First-principles data

GaCo₂O₆ (P4₂/mnm) by r²SCAN → magnetic moment per atom 0.33 Bohr magnetons per atom
CeB₄ (P4/mbm) by GGA-PBEsol → magnetic moment per atom 0.00 Bohr magnetons per atom
Y3GaN (Pm-3m) by r2SCAN+rVV10 → magnetic moment per atom 0.00 Bohr magnetons per atom
GaCoS₃ (P-3m1) by r2SCAN+rVV10 → magnetic moment per atom 0.00 Bohr magnetons per atom
ScCdCsSeS₂ (Cmc2₁) by HSE06 → magnetic moment per atom 0.00 Bohr magnetons per atom
Al₃Sc₂Gd₃O₁₂ garnet by r2SCAN+rVV10 (remark: the magnetic order is undecided) → magnetic moment per atom 0.00 Bohr magnetons per atom
K₂Zn(SeO₄)₂·6H₂O (P2₁/c) by HSE06 → magnetic moment per atom 0.00 Bohr magnetons per atom
In₄SeS₃ (Pmn2₁) by r2SCAN+rVV10 → magnetic moment per atom 0.00 Bohr magnetons per atom
GeNb2Te4 (P-1) by r2SCAN+rVV10 → magnetic moment per atom 0.00 Bohr magnetons per atom
YLa₇O₁₂ (P3m1) by HSE06 → magnetic moment per atom 0.00 Bohr magnetons per atom
Ag3TaO4 (P4122) by r²SCAN → magnetic moment per atom 0.00 Bohr magnetons per atom
cubic BaF₂ (Fm-3m) by r²SCAN → magnetic moment per atom 0.00 Bohr magnetons per atom
W₃MnMgN₅ (P6₃mc) by r²SCAN → magnetic moment per atom 0.00 Bohr magnetons per atom
Ta10C9 (R-3m) by r²SCAN → magnetic moment per atom 0.00 Bohr magnetons per atom
NaMg6Hf6VB28 (P6/m) by r²SCAN → magnetic moment per atom 0.00 Bohr magnetons per atom
Hf₅Sb₃ (I4/mcm) by r²SCAN → magnetic moment per atom 0.00 Bohr magnetons per atom
PdIn (P6/mmm) by r²SCAN → magnetic moment per atom 0.00 Bohr magnetons per atom
Zn₂Cd₃TeSe₄ (Imm2) by r2SCAN+rVV10 → magnetic moment per atom 0.00 Bohr magnetons per atom
chalcopyrite CdGeP₂ (I-42d) by r²SCAN → magnetic moment per atom 0.00 Bohr magnetons per atom
Zr₂Sc₂BaC₃ (P2₁/m) by r²SCAN → magnetic moment per atom 0.00 Bohr magnetons per atom
MgCu4Sn-type Ni₄MgY by r²SCAN (remark: the magnetic order is undecided) → magnetic moment per atom 0.08 Bohr magnetons per atom
Magnéli phase Ti₈O₁₅ by r²SCAN (remark: the magnetic order is undecided) → magnetic moment per atom 0.09 Bohr magnetons per atom
Gd₃O₄ (P-3m1) by r²SCAN → magnetic moment per atom 0.00 Bohr magnetons per atom
Cu6Fe2SnS8 (P-4m2) by r²SCAN → magnetic moment per atom 0.00 Bohr magnetons per atom
CuPt₂CsSi (I4mm) by r²SCAN → magnetic moment per atom 0.00 Bohr magnetons per atom
LaO (Cmcm) by r2SCAN+rVV10 → magnetic moment per atom 0.00 Bohr magnetons per atom
Ac2CoSi (R3m) by r2SCAN+rVV10 (remark: the magnetic order is undecided) → magnetic moment per atom 0.16 Bohr magnetons per atom
HfGe (Cmcm) by r2SCAN+rVV10 → magnetic moment per atom 0.00 Bohr magnetons per atom
Li₃GeBO₅ (P2₁/c) by B3LYP → magnetic moment per atom 0.00 Bohr magnetons per atom
BeWH₄CO₄ (F-43m) by r2SCAN+rVV10 → magnetic moment per atom 0.00 Bohr magnetons per atom
Se5S (C2) by r²SCAN → magnetic moment per atom 0.00 Bohr magnetons per atom
InZn₂AgSe₄ (I-42m) by HSE06 → magnetic moment per atom 0.00 Bohr magnetons per atom